gas-phase dissociative ionization e⁻ + GaMe3(C2H4) → GaMe3 + C2H4⁺ + 2 e⁻ / CCSD(T)//ωB97X-D3(BJ) (remark: not checked against measurements) / thermochemical threshold at 0 K 10.69 eV
monoclinic HfO2 in P2_1/c, complex of silicon substituting for hafnium and tin substituting for hafnium, charge 0, C1 symmetry, atom: the defect's Si, with 4 O as neighbours / r2SCAN meta-GGA / largest eigenvalue of the on-site force-constant matrix (all other atoms held fixed) 42.2 eV/Å² / on-site force constant along the intermediate principal axis (all other atoms fixed) 38.6 eV/Å² / minimum principal value of the onsite force-constant tensor Φii (all other atoms clamped) 26.3 eV/Å²
amorphous oxide with a metal composition of In:Ga:Zn = 1:3:2, O atom (bonded to 2 Ga and 2 Zn at 1.88 to 2.24 Å), non-defective cell, melt-quench realization 1 / HSE06 on r2SCAN geometries (remark: such values missed their lab check; a learned potential made the glass) / NQCC C_Q for ¹⁷O 3.78 MHz
isolated Y⁰–Sb⁰ atom pair, putative electronic ground state / scalar-relativistic r2SCAN / HOMO level at 0.7 Å separation -4.30 eV / HOMO level at 0.8 Å separation -4.33 eV / HOMO level at 0.9 Å separation -4.35 eV / HOMO level at 1 Å separation -4.17 eV / HOMO level at 1.1 Å separation -3.80 eV / HOMO level at 1.2 Å separation -3.32 eV
bare Ru(10-10), reaction BuSH → SBu* + H* (by S-H scission; BuSH = butanethiol), 0.92 nm² cell, gas at 10 Pa / transition-state theory on r2SCAN+rVV10 (remark: this method missed its lab check on sticking probabilities; an upper limit; no saddle was found; r2SCAN+rVV10's magnetism here may be an artefact) / log10 of the reaction probability per surface collision at 250 °C 0.0
ZrCl4 on the silanol-free α-quartz SiO2(0001) surface terminated by Si–O–Si bridges, adsorbed as the whole molecule, 0.70 per square nanometre / r2SCAN+rVV10 / net Bader charge of the adsorbate 0.02 e / vacuum level shift upon adsorption 0.08 eV
columnar-ordered Sc-substituted wurtzite AlN (Sc on 33.3% of cation sites, filled columns parallel to the c axis), Al32Sc16N48 periodic cell, no epitaxial constraint, relaxed lattice / HSE06 hybrid DFT / clamped static relative permittivity perpendicular to the c axis 9.28 / static dielectric constant along c at fixed strain 12.42
cubic AsB, interstitial hydrogen, ground-state configuration in each charge state / DD-r2SCAN (remark: not checked against measurements) / (+/0) CTL above the VBM 0.57 eV / pressure dependence of the (+1/0) level above EV, d(ET − EV)/dP 4 meV/GPa / pressure coefficient of the (+1/0) transition level relative to the conduction band, as depth below the CBM -11 meV/GPa
H-covered Si(111) surface, apart from the reacting sites, reaction SiH4(g) → SiH3* + H* (dissociative adsorption) at two neighbouring top atoms (bare Si and bare Si), periodic surface cell, 1.15 nm² / r2SCAN+rVV10 (remark: not checked against measurements) / E_ads of the unreacted molecule (negative = bound) -0.20 eV / ΔE_rxn from the separated reactants to the product -2.50 eV
CrB-type AlHf, (010) single crystal, transport along [100], fully diffuse surface scattering (p = 0) / r2SCAN + a Boltzmann size-effect model (remark: not checked against measurements; its bulk resistivity comes from a calculation that missed its lab check) / electrical resistivity at T = 295 K for a square cross-section interconnect line with 5 nm width 22.1 micro-ohm cm / electrical resistivity at T = 295 K for a square cross-section interconnect line with 10 nm width 18.0 micro-ohm cm / electrical resistivity at T = 295 K for a square cross-section interconnect line with 20 nm width 16.0 micro-ohm cm
the gas-phase dissociative ionization e⁻ + AlMe2F → AlMe2⁺ + F + 2 e⁻ / B2GP-PLYP-D3(BJ)//ωB97X-D3(BJ) (remark: not checked against measurements) / thermochemical threshold at 0 K 12.99 eV
amorphous oxide with a metal composition of In:Ga:Zn = 2:1:1, In atom (bonded to 5 O; to 6 O without the defect; 2.07 Å from the defect) at an O vacancy (charge 0; the missing O was bonded to 1 In, 1 Ga and 1 Zn; nearest metals Zn at 1.5 Å, Ga at 1.7 Å, In at 2.1 Å, Ga at 2.9 Å and Zn at 3.5 Å) / LAK on r2SCAN geometries (remark: such values missed their lab check, which had only other elements; a learned potential made the glass; the sign means little, as η is near 1) / ¹¹⁵In C_Q -195 MHz